Simulation summary

r2SCAN gives the (110) surface of farringtonite Mg3(PO4)2 [P21/c] an ionisation energy of 7.2 eV. r2SCAN+rVV10 gives CsLuTe2 [P63/mmc, hexagonal] a formation energy of -1.6 eV atom⁻¹. r2SCAN gives CsHg4(103) [I4/mmm, tetragonal] (remark: on (103), O next to Cs and Hg, H to Hg) a r²SCAN co-adsorption energy of adjacent H2O fragments of 0.62 eV. band alignment (HSE06, as a correction to r2SCAN) predicts that CaAlTaO5(110) [P21/c, monoclinic] (against: SiC) has a lower of the HSE06 electron and hole injection barriers from cubic SiC at the lowest-energy surface of 1.16 eV. HSEsol gives GdCd5AlSn5Sb3As9 [P1, triclinic] (remark: the magnetic order is undecided) a magnetic moment of 0.3 μB/atom. r2SCAN predicts that a neutral vacancy on the oxygen sublattice in SrLa3Al2Ir2O12 [P1, triclinic] (O-rich) has a formation energy E_f of 3.9 eV. r2SCAN predicts that CsSc3Hf2N6 [P-3m1] has a magnetic moment of 0.0 μB/atom. r2SCAN+rVV10 gives CdF2 [P42/mnm, tetragonal] (remark: or more) a minimum energy separation to the next conduction band for states near the CBM of 5.00 eV and an energy separation to the next conduction band at the CBM of 5.00 eV.